Simulation summary

According to DFT-r2SCAN, HoMo$_{3}$B$_{7}$ (No. 62) has a formation energy of -0.6 eV per atom. At the DFT-r2SCAN level, Cs$_{3}$K$_{2}$NpO$_{6}$ (No. 12) shows a mean Bader basin volume (Cs) of 32.9 Å³, a mean Bader basin volume (K) of 20.0 Å³, a mean Bader basin volume (Np) of 13.4 Å³ and a mean Bader basin volume (O) of 16.6 Å³. According to DFT-r2SCAN, YCu$_{2}$ZnGa (No. 44) has a mean Bader charge (Y) of 1.74 e, a mean Bader charge (Cu) of -0.54 e, a mean Bader charge (Zn) of -0.15 e and a mean Bader charge (Ga) of -0.51 e. According to DFT-r2SCAN, Zr$_{3}$Rh$_{2}$Au$_{3}$ (No. 189) has a formation energy of -0.7 eV per atom. According to DFT-r2SCAN, Ca3Hf3MoN8 (R-3m) has an elastic constant (C11) of 393 GPa, an elastic constant (C12) of 88.9 GPa, an elastic constant (C13) of 67.7 GPa, an elastic constant (C33) of 314 GPa, an elastic constant (C44) of 100 GPa and an elastic constant (C14) of -7.5 GPa. According to DFT-r2SCAN, Pt$_{3}$GaSi$_{2}$ (No. 11) has a permittivity at 633 nm (ε1) of 0.83 and a permittivity at 633 nm (ε2) of 19. According to DFT-r2SCAN, Rh5Ir (C2/m) has a unscreened plasma energy of free electrons of 8.67 eV, a least unscreened plasma energy over polarisations of 8.50 eV, a lowest plasmon of 9.09 eV, a plasmonic quality −ε1/ε2 at 633 nm of 1.1, a sunlight absorbed by an opaque piece of 17 % and a daylight through a 10 nm film of 9 %. According to DFT-r2SCAN, KDy(SO$_{4}$)$_{2}$·H$_{2}$O (No. 14) has an elastic constant (C46) of 5.0 GPa. At the DFT-r2SCAN level, ordered LaIn$_{0.2}$Al$_{0.8}$ (No. 123) shows a mean Bader basin volume (La) of 25.6 Å³, a mean Bader basin volume (In) of 34.4 Å³ and a mean Bader basin volume (Al) of 30.4 Å³. According to DFT-r2SCAN, ordered Mg$_{0.7}$Zn$_{0.3}$ (No. 12) has a reflectance (450 nm) of 86 %, a reflectance (550 nm) of 86 %, a reflectance (633 nm) of 86 % and a reflectance (650 nm) of 86 %. According to DFT-r2SCAN, ZrV4Mn5 (P4/mmm) has an interband ε2 (0.5 eV) of 48, an interband ε2 (0.75 eV) of 34, an interband ε2 (1 eV) of 30, an interband ε2 (1.25 eV) of 26, an interband ε2 (1.5 eV) of 22 and an interband ε2 (2 eV) of 18. At the DFT-HSE06 level, LaPdSbO6 (P-31c) shows a calculated least direct gap of 3.64 eV, a calculated band gap with spin-orbit coupling of 3.62 eV and a calculated least direct gap with spin-orbit coupling of 3.63 eV.